First-principles data

compound  case  theory  remark  shift on doping of the fourth-lowest level into which the valence band edge splits (minority spin) [eV]  spectral weight of the fourth-lowest level into which the valence band edge splits (minority spin) [%]
4H polytype of SiC (P6₃mc) with nitrogen substituted for 6.25% of its silicon atoms (3.0×10²¹ dopants per cm³)  ordered neutral k-site dopants, 4 C neighbors, undoped-host lattice (r2SCAN), site sym. m, w/o SOC  HSE06 on r2SCAN geometries  not checked against measurements; another form is close in energy, and other methods may prefer it; the valence band edge is ill-defined  1.741  13